First-principles data

r2SCAN+rVV10 gives ordered InSb0.5As0.5 (P-4m2, No. 115) a volume per atom of 31.3 Å³/atom.
r2SCAN gives quaternary Heusler GaNiFeMn (F-43m, No. 216) a volume per atom of 12.2 Å³/atom.
r2SCAN gives PtBaP2 (Cm, No. 8) a volume per atom of 24.0 Å³/atom.
r2SCAN gives AgNa2P2O7 (C2/c, No. 15) a volume per atom of 13.4 Å³/atom.
r2SCAN gives CaHfO3 (calcium hafnate) (P4mm, No. 99) a volume per atom of 13.8 Å³/atom.
r2SCAN predicts that Mg4ScLa5 (P4/mmm, No. 123) has a volume per atom of 31.6 Å³/atom.
r2SCAN gives Pd2CuAg2 (C2/c) a volume per atom of 15.2 Å³/atom.
r2SCAN gives Pt7ScGe2 (I4/mmm, No. 139) a volume per atom of 16.2 Å³/atom.